Simulation summary

1. orthorhombic SrCeO3 (strontium cerium oxide) (Pnma, No. 62): DD-PBE0 on r2SCAN+rVV10 geometries calculated band-gap energy 4.34 eV
2. monoclinic HfO2 (P21/c) alloyed with Si at 6.25% of the metal sites, epitaxial constraint: polar phase (001), biaxial strain 0%, orientation of lowest energy for this phase, 1 SQS, Hf30Si2O64: HSE06 on r2SCAN+rVV10 geometries (remark: not checked against measurements) calculated band-gap energy (counting any defect levels) 5.90 eV